Computed values

MgCoO₂ (Cm, no. 8) ((100) in-plane biaxial strain of +0.5%) was studied in GGA-PBE, where its a-axis lattice constant equals 5.625 angstrom, its lattice parameter b equals 3.291 angstrom, its lattice parameter c equals 5.181 angstrom, its ρ equals 3.991 g/cm^3, its average nearest-neighbor distance equals 1.959 angstrom and its min. Co–1NN distance equals 1.952 angstrom.
In experiments on CuAlO2 (delafossite, 2H, P63/mmc) at ambient pressure, a = 2.863, c = 11.314 Å. In experiments on CuAlO2 (delafossite, R-3m) at ambient pressure, the density is 5.06 g/cm³. 2H-CuAlO2 (P63/mmc) (at 12 GPa) was studied in GGA-PBEsol, where its a-axis lattice constant equals 2.779 angstrom, its lattice parameter c equals 11.17 angstrom, its ρ equals 5.447 g/cm^3, its average nearest-neighbor distance equals 1.839 angstrom, its min. Al–1NN distance equals 1.872 angstrom and its largest Al–ligand distance in the first coordination shell equals 1.872 angstrom.
Within GGA-PBEsol, a 2D sheet of WS₂ is found to have an a-axis lattice constant of 3.151 angstrom, a lattice parameter b of 5.663 angstrom, an average nearest-neighbor distance of 2.408 angstrom and a geometric thickness (center to center of the outermost atoms) of 3.476 angstrom.
In2Al5 (C2/m) (+0.5% biaxial strain in the (100) plane) was studied in DFT-LDA, where its a-axis lattice constant equals 8.899 angstrom, its lattice parameter b equals 2.980 angstrom, its lattice parameter c equals 10.01 angstrom, its ρ equals 4.577 g/cm^3, its average nearest-neighbor distance equals 2.772 angstrom and its min. Al–1NN distance equals 2.711 angstrom.
AsGa₂AlN₄ (P4̄m2, no. 115) (external pressure of 3 GPa) was studied in GGA-PBEsol, where its a-axis lattice constant equals 3.193 angstrom, its lattice parameter c equals 9.329 angstrom, its ρ equals 5.191 g/cm^3, its average nearest-neighbor distance equals 1.948 angstrom, its min. As–1NN distance equals 2.137 angstrom and its largest As–ligand distance in the first coordination shell equals 2.137 angstrom.
Within PBE+U, Sr3MnSi5O14 (P321) is found to have an a-axis lattice constant of 8.261 angstrom and a lattice parameter c of 5.085 angstrom.
SnGeTe₂ (Cm, no. 8) ((001) in-plane biaxial strain of +2.25%) was studied in GGA-PBEsol, where its a-axis lattice constant equals 7.669 angstrom, its lattice parameter b equals 4.389 angstrom, its lattice parameter c equals 7.369 angstrom, its ρ equals 6.371 g/cm^3, its average nearest-neighbor distance equals 2.893 angstrom and its min. Te–1NN distance equals 2.830 angstrom.
MgSiNSb (P3m1, no. 156) was studied in GGA-PBEsol, where its a-axis lattice constant equals 3.753 angstrom, its lattice parameter c equals 6.412 angstrom, its ρ equals 3.995 g/cm^3, its average nearest-neighbor distance equals 2.040 angstrom, its min. N–1NN distance equals 1.709 angstrom and its largest N–ligand distance in the first coordination shell equals 1.709 angstrom.
Within GGA-PBE, SnGeSb4Te8 (Cm) is found to have an a-axis lattice constant of 13.88 angstrom, a lattice parameter b of 6.153 angstrom, a lattice parameter c of 12.45 angstrom, a ρ of 5.831 g/cm^3, an average nearest-neighbor distance of 2.880 angstrom and a lattice parameter β (conventional cell) of 114.4 degrees.
Within GGA-PBE, Sc₃GaN₄ (C2/m, no. 12) (external pressure of 6 GPa) is found to have an a-axis lattice constant of 10.30 angstrom, a lattice parameter b of 3.125 angstrom, a lattice parameter c of 5.430 angstrom, a ρ of 5.016 g/cm^3 and an average nearest-neighbor distance of 2.188 angstrom.
Within GGA-PBE, TmMn₆S₈ (P1, no. 1) is found to have an a-axis lattice constant of 6.176 angstrom, a lattice parameter b of 6.183 angstrom and a lattice parameter c of 6.203 angstrom.
WTiO₄ (I4̄m2, no. 119) was studied in GGA-PBE, where its a-axis lattice constant equals 3.930 angstrom, its lattice parameter c equals 8.700 angstrom, its ρ equals 7.307 g/cm^3, its average nearest-neighbor distance equals 1.967 angstrom, its min. W–1NN distance equals 1.966 angstrom and its largest W–ligand distance in the first coordination shell equals 2.055 angstrom.
Within GGA-PBE, Sn₃Ge₃Si₂ (P3m1, no. 156) (external pressure of 6 GPa) is found to have an a-axis lattice constant of 4.078 angstrom, a lattice parameter c of 13.70 angstrom, a ρ of 5.304 g/cm^3, an average nearest-neighbor distance of 2.485 angstrom, a min. Sn–1NN distance of 2.547 angstrom and a largest Sn–ligand distance in the first coordination shell of 2.743 angstrom.
PbSiP₂ (P3m1, no. 156) ((0001) in-plane biaxial strain of -1%) was studied in PBE+D3(BJ), where its a-axis lattice constant equals 3.683 angstrom, its lattice parameter c equals 8.477 angstrom, its ρ equals 4.957 g/cm^3, its average nearest-neighbor distance equals 2.341 angstrom, its min. Si–1NN distance equals 2.204 angstrom and its largest Si–ligand distance in the first coordination shell equals 2.327 angstrom.
Within GGA-PBEsol, Pt₃PdSi₄ (Pm, no. 6) ((010) in-plane biaxial strain of -1%) is found to have an a-axis lattice constant of 5.519 angstrom, a lattice parameter b of 3.613 angstrom, a lattice parameter c of 5.898 angstrom, a ρ of 11.35 g/cm^3, an average nearest-neighbor distance of 2.418 angstrom and a min. Pd–1NN distance of 2.418 angstrom.
A 2D sheet of Nb₂SnMoS₈ (uniaxial ε = +3.2% along the shortest lattice translation) was studied in GGA-PBE, where its a-axis lattice constant equals 6.939 angstrom, its lattice parameter b equals 11.74 angstrom, its average nearest-neighbor distance equals 2.468 angstrom, its geometric thickness (center to center of the outermost atoms) equals 3.168 angstrom, its min. Mo–1NN distance equals 2.420 angstrom and its largest Mo–ligand distance in the first coordination shell equals 2.489 angstrom.
Within GGA-PBEsol, Al₄AsSb₃ (Cm, no. 8) ((010) in-plane biaxial strain of +0.75%) is found to have an a-axis lattice constant of 14.28 angstrom, a lattice parameter b of 4.259 angstrom, a lattice parameter c of 7.457 angstrom, a ρ of 4.077 g/cm^3, an average nearest-neighbor distance of 2.579 angstrom and a min. Al–1NN distance of 2.488 angstrom.
Within r2SCAN meta-GGA, TaTi3Si4 (Pmmm) is found to have an a-axis lattice constant of 3.577 angstrom, a lattice parameter b of 4.397 angstrom, a lattice parameter c of 7.536 angstrom, a ρ of 6.120 g/cm^3, an average nearest-neighbor distance of 2.592 angstrom and a min. Ti–1NN distance of 2.576 angstrom.
GeSnZr₂O₆ (P4/mmm, no. 123) (external pressure of 4 GPa) was studied in GGA-PBEsol, where its a-axis lattice constant equals 4.080 angstrom, its lattice parameter c equals 8.159 angstrom, its ρ equals 5.743 g/cm^3, its average nearest-neighbor distance equals 2.202 angstrom and its average Ge-site bond length (12 nearest neighbors) equals 2.868 angstrom.
In the lab, Cu2In (P63/mmc) shows a = 4.29 Å (NiAs type, room-temperature phase). η-Cu2In (P63/mmc) was studied in r2SCAN meta-GGA, where its a-axis lattice constant equals 4.419 angstrom, its lattice parameter c equals 5.291 angstrom, its ρ equals 8.978 g/cm^3, its average nearest-neighbor distance equals 2.583 angstrom, its min. In–1NN distance equals 2.551 angstrom and its largest In–ligand distance in the first coordination shell equals 2.874 angstrom.
A sheet of TlBr was studied in GGA-PBE, where its a-axis lattice constant equals 4.743 angstrom, its average nearest-neighbor distance equals 3.140 angstrom, its geometric thickness (center to center of the outermost atoms) equals 3.328 angstrom, its min. Br–1NN distance equals 3.140 angstrom and its largest Br–ligand distance in the first coordination shell equals 3.359 angstrom.
DyNi₆Ga₆ (P6/mmm, no. 191) was studied in GGA-PBE, where its a-axis lattice constant equals 5.045 angstrom and its lattice parameter c equals 8.184 angstrom.
Within GGA-PBEsol, Pb₃Ge₂Se₅ (R3̄m, no. 166) (external pressure of 1 GPa) is found to have an a-axis lattice constant of 4.119 angstrom, a lattice parameter c of 51.10 angstrom, a ρ of 7.706 g/cm^3, an average nearest-neighbor distance of 2.886 angstrom, a min. Se–1NN distance of 2.806 angstrom and a largest Se–ligand distance in the first coordination shell of 3.015 angstrom.
Within r2SCAN meta-GGA, WMoN2 (Imm2) (+0.5% uniaxial strain along [100]) is found to have an a-axis lattice constant of 2.866 angstrom, a lattice parameter b of 11.43 angstrom, a lattice parameter c of 4.946 angstrom, a ρ of 12.62 g/cm^3, an average nearest-neighbor distance of 2.166 angstrom and a min. Mo–1NN distance of 2.167 angstrom.